DFT results

r2SCAN meta-GGA predicts that tetragonal Cu$_{5}$Cs$_{10}$O$_{8}$ (space group I4/m, #87) has a density of 4.07 g/cm³, an energy above competing phases of 142 meV/atom and a cohesive energy of 3.12 eV/atom.

r2SCAN meta-GGA gives CeNi6Si2 (space group Cmcm) a largest atomic moment of 0.88 μB, a magnetisation of 0.00 T, a size of the spin polarisation at Fermi level of 0.0 % and a lead of parallel spins over the best other order of -5 meV per magnetic atom.

HSE06 hybrid DFT gives orthorhombic KOH (space group Cmc2$_{1}$, #36) a calculated least direct gap of 5.62 eV.

r2SCAN meta-GGA gives double perovskite NbEuBa$_{2}$O$_{6}$ (space group I4/m, #87) (remark: the magnetic order is undecided) a largest atomic moment of 5.92 μB, a magnetisation of 0.45 T and a lead of parallel spins over the best other order of 1 meV per magnetic atom.